First-principles data

- clean Si(111)(2×2), adatom–rest-atom model, surface Si atom (bonded to 2 Si, and to In of the adsorbate; 0.8 Å above the adsorbate-free surface's top heavy atom) beside reacted InMe3 (split into CH3In (on Si) and 2 × CH3 (on Si)), coverage 0.65 per nm²: HSE06 ΔSCF on r2SCAN+rVV10 geometries (remark: its lab check passed, but had no case like this; the real surface's full reconstruction is left out; other products may be lower) BE(Si 2p3/2) relative to E$_{vac}$ of the surface prior to adsorption (single-line experimental calibration) 103.46 eV, Si 2p3/2 BE shift from the substrate signal -0.64 eV
- bare (0001) β-Si$_{3}$N$_{4}$, surface Si atom (bonded to 4 N; 0.3 Å below the adsorbate-free surface's top heavy atom) beside reacted MoF6 (split into F3Mo (on N) and 3 × F (on Si)), coverage 0.67 per nm²: r2SCAN ΔSCF on r2SCAN+rVV10 geometries (remark: its lab check passed, but had no case like this; the surface is metastable, as it has a lower form; other products may be lower) BE(Si 2p3/2) relative to E$_{vac}$ of the surface prior to adsorption (single-line experimental calibration) 107.42 eV, Si 2p3/2 BE shift from the substrate signal 0.61 eV, initial-state component of the Si 2p3/2 binding energy shift with respect to the substrate line 0.62 eV, final-state term of ΔE$_{B}$(Si 2p3/2) relative to the substrate peak -0.01 eV
- amorphous SiO2 with 4.1 Si-CH3 per nm², surface Si atom (bonded to 2 O and C, and to N of the adsorbate; 1.5 Å below the adsorbate-free surface's top heavy atom) beside adsorbed atomic N, coverage 0.69 per nm²: PBEsol ΔSCF on r2SCAN+rVV10 geometries (remark: its lab check passed, but had no case like this; one small patch, and a learned potential made the glass; at best metastable, as a reacted form is lower; a bond of the surface opens) BE(Si 2p3/2) relative to E$_{vac}$ of the surface prior to adsorption (single-line experimental calibration) 106.76 eV, Si 2p3/2 BE shift from the substrate signal -1.07 eV